DFT results

## hydroxylated α-cristobalite SiO2(101) (single silanols, 4.9 OH/nm²), band of the C-H stretch of CH3 bonded to N (one mode per cell) at the reacting site after the step Hf-O-H* + Hf(NMe2)4 → Hf-O-Hf(NMe2)3* + HNMe2 (earlier: HfCl4 binds at O-H and loses Cl as HCl, then H2O replaces the grafted group's Cl with OH, releasing HCl (three times)), 1.6 nm² cell
r2SCAN+rVV10 results
remark: the product may have lower forms
mean internuclear distance r of the bonds taking part in the stretch: 1.098 angstrom
Cartesian harmonic force constant k coupling the two atoms along their bond: 28.1 eV/Å²